Q: What does r2SCAN meta-GGA give for an O atom (bonded to 2 In, 1 Ga and 1 Zn; 2.55 Å from the defect) at an O vacancy (charge +2; the missing O was bonded to 1 In, 1 Ga and 1 Zn; nearest metals Zn at 2.0 Å, In at 2.3 Å, Ga at 2.9 Å, Zn at 3.2 Å and Ga at 3.3 Å) in amorphous InGaZnO4 of low density (4.75 g/cm³) (remark: such values missed their lab check; a learned potential made the glass)?
A: The quadrupole coupling C_Q of ¹⁷O is -3.63 MHz and the field-gradient asymmetry η is 0.74.